DFT results

formula	symmetry	case	theory	remark	result	measured
cubic Cu4AuRh	F-43m, cubic	-	GGA-PBEsol	-	bulk modulus B 186 GPa	-
rhombohedral ordered GaP0.6Sb0.4	R3m, rhombohedral	uniaxial [11-20] strain of +1.6%	N12	-	V/N 23.3 A^3/atom	-
monoclinic ZrZn2O4	C2/m, monoclinic	-	GGA-PBEsol	-	directional harmonic mean hole mass ⟨1/mh*⟩⁻¹ 1.133 m₀; polycrystalline shear modulus in the Voigt-Reuss-Hill approximation 41.71 GPa; isotropic Young's modulus in the Voigt–Reuss–Hill (VRH) scheme 111.4 GPa; Poisson's ratio (Voigt–Reuss–Hill average) 0.335; polycrystalline longitudinal sound velocity 5.645 km s⁻¹	-
orthorhombic Ga4AgCuAs2S4	C222, orthorhombic	-	HSE	-	ω_max(Γ) of the simulation cell 346.6 cm-1; mixing enthalpy with respect to I-4m2 CuGa2AsS2 and I-4m2 AgGa2AsS2 7.278 meV/atom	-
rhombohedral Hg2Mg2Se3Te	R3m, rhombohedral	+2% equibiaxial strain in (11-20)	r²SCAN	-	strain energy per atom 5.327 meV/atom; average of the two in-plane principal stresses (tension taken as positive) 1.443 GPa	-
monoclinic Ni8PdCo3	C2/m, monoclinic	-	GGA-PBEsol	-	bulk modulus B 229 GPa	-
LiAg2NbSe2S2	P2	-	PET-OMat-S (machine-learned potential)	-	V/N 29.0 A^3/atom	-
rhombohedral potassium azide (KN3)	R-3m, rhombohedral	-	GGA-PBEsol	-	directional harmonic mean hole mass ⟨1/mh*⟩⁻¹ 2.177 m₀; polycrystalline shear modulus in the Voigt-Reuss-Hill approximation 4.41 GPa; isotropic Young's modulus in the Voigt–Reuss–Hill (VRH) scheme 12.24 GPa; Poisson's ratio (Voigt–Reuss–Hill average) 0.390; polycrystalline longitudinal sound velocity 3.806 km s⁻¹	-
Pb3MoO6	R-3	-	HSE	-	lowest optical-branch frequency at the BZ center (negative for an imaginary mode) -107.0 cm-1	-
cubic barium fluorotitanate (BaTiF6)	Fm-3m, cubic	-	PET-MAD-S 1.6 (machine-learned potential)	-	V/N 22.5 A^3/atom	-
Sn2PtS4Se2	C2/m	-	r²SCAN50	-	calculated energy gap 3.13 eV	-
tetragonal Ru5CoTa2	I4/mmm, tetragonal	-	HISS	-	calculated energy gap 0.00 eV	-
tetragonal Hf2CuSb3	P-4m2, tetragonal	-	vdW-DF-cx	-	lowest optical-branch frequency at the BZ center (negative for an imaginary mode) 62.37 cm-1	-
trigonal Ir2Ni	P-3m1, trigonal	-	GGA-PBEsol	-	V/N 13.0 A^3/atom	-
tetragonal AlGaMn	P42/mmc, tetragonal	-	WC	-	total magnetic moment per atom 0.41 Bohr magnetons per atom	-
monoclinic NbTaMg4N6	C2, monoclinic	-	r²SCAN+rVV10	-	E_f -1.32 eV atom⁻¹	-
orthorhombic ordered In0.6Ga0.4As	Imm2, orthorhombic	-	PET-OMAD-S (machine-learned potential)	-	E_f -0.23 eV atom⁻¹	-
cubic AuPdCa2	Fm-3m, cubic	+0.5% equibiaxial strain in (110)	HSE	-	calculated energy gap 0.00 eV	-
orthorhombic GaCd2Pd	Fmmm, orthorhombic	-	HSE	-	bulk modulus B 80 GPa	-
monoclinic Pt8Ir3Co	C2/m, monoclinic	-	AM05	doubtful: it includes the strain energy of another functional's geometry	mixing enthalpy with respect to Immm IrPt2 and Immm CoPt2 -8.150 meV/atom	-
orthorhombic Ga5Ti3	Pmmm, orthorhombic	-	TM	-	calculated energy gap 0.00 eV	-
orthorhombic ZnBeS2	Pmc21, orthorhombic	-	optB88-vdW	-	directional harmonic mean hole mass ⟨1/mh*⟩⁻¹ 0.593 m₀	-
tetragonal carborundum (SiC)	P42/mnm, tetragonal	-	PBEsol on HSE06 bands + spin-orbit coupling	doubtful	electron mobility parallel to c at room temperature 1217 cm²/Vs; hole mobility at room temperature averaged over x, y and z 360.9 cm²/Vs; μh (⊥ c, 300 K) 477.4 cm²/Vs; hole mobility along the c axis at room temperature 127.8 cm²/Vs	SiC (4H, P63mc): electron mobility 1000 cm²/(V s) (along c, 298 K, light doping, 1e14 cm-3), hole mobility 120 cm²/(V s) (in the basal plane, 298 K), hole mobility 115 cm²/(V s) (along c, 298 K, light doping, 1e14 cm-3); SiC (6H, P63mc): hole mobility 40 cm²/(V s) (300 K, drift mobility)
trigonal Zn2Pt2LaCa	P-3m1, trigonal	-	r²SCAN	-	polycrystalline shear modulus in the Voigt-Reuss-Hill approximation 14.86 GPa; isotropic Young's modulus in the Voigt–Reuss–Hill (VRH) scheme 41.76 GPa; c11 129.8 GPa; c12 113.8 GPa; c13 52.95 GPa; c33 63.65 GPa	-